Simulation summary

At the r²SCAN level, iridium dioxide (space group P4$_2$/mnm) (rutile-type structure, in tension along [100], other stresses relaxed) (remark: run without spin, though a magnetic state lies lower at the highest stress) shows a length of the most stretched Ir–O bond at 12.5% tensile strain of 1.994 Å, a length of the most stretched Ir–O bond at 15% tensile strain of 2.008 Å, a length of the most stretched Ir–O bond at 17.5% tensile strain of 2.024 Å, a length of the most stretched Ir–O bond at 20% tensile strain of 2.044 Å, a length of the most stretched Ir–O bond at 22.5% tensile strain of 2.068 Å and a length of the most stretched Ir–O bond at 25% tensile strain of 2.092 Å.